With SG4, we obtain for a (110) film of CdSiSb2 (about 9 Å thick (on the ordered crystal's own axes), with Bi for the outermost Sb) an EA of 4.10 eV.

Calculations on the neutral N vacancy (V$_\text{N}$) in Mn$_{6}$ZnGeN$_{2}$ in P4/mmm, No. 123 (40-atom cell) with hybrid DFT (HSE06) yield a net magnetic moment of the simulation cell (spin only) of 91.01 Bohr magnetons and a largest local spin magnetic moment μ$_{spin}$ of 3.823 Bohr magnetons.

Calculations on the (100) surface of LaPdNiSb2 in P4/nmm (6.8 Å film) with BEEF-vdW (remark: doubtful: it includes the strain energy of another functional's geometry) yield a surface energy per unit area of 0.86 J/m².

With DFT (r2SCAN), we obtain for Mg$_{4}$PdAl(100) surface in I422, No. 97 (16.8 Å film) a surface energy per unit area of 0.98 J/m².

With DFT (PBEsol), we obtain for Zr$_{4}$IrRh$_{2}$Co in Pm, No. 6 a cell volume per atom of 17.3 Å³/atom.

Calculations on neutral H in an interstitial position (H$_\text{i}$) in CdSnS$_{2}$ in P4/mmm, No. 123 (32-atom cell) with HSE06+D3(BJ) yield a N(E) within ~0.4 eV of E$_{F}$ of 0.104 states/eV per atom.

Calculations on a neutral Nb vacancy (next to 12 Nb and 2 V) in Nb7V in I4/mmm (32-atom cell, V-rich) with DFT (PBEsol) yield a formation enthalpy of 2.96 eV.

With DFT (PBEsol), we obtain for a neutral Zr vacancy in CrZrCN in R3m (28-atom cell) (remark: not the ground state) a N(E) within ~0.4 eV of E$_{F}$ of 0.432 states/eV per atom, a DOS spin polarization near E$_{F}$ of 25.61 %, a net magnetic moment of the simulation cell (spin only) of 5.107 Bohr magnetons and a largest local spin magnetic moment μ$_{spin}$ of 2.088 Bohr magnetons.